Mo(CH₂CHCHCH₂)₃ + 3/2 NH₃ → Mo + 21/4 C₂H₄ + 3/2 HCN (solid Mo, all other species gaseous); optB88-vdW//rev-vdW-DF2 (remark: this method missed its lab check, putting depositions too far uphill); electronic reaction energy 3.02 eV; reaction free energy with each gas at 1 bar (200 °C) -0.95 eV; reaction free energy with each gas at 1 bar (300 °C) -1.69 eV; reaction free energy with each gas at 1 bar (400 °C) -2.43 eV
gaseous AuCl(PMe3), name: chloro(trimethylphosphine)gold; ωB97M-V//ωB97X-D3(BJ) (remark: not checked against measurements); vertical ionization energy 9.05 eV; adiabatic ionization energy 8.89 eV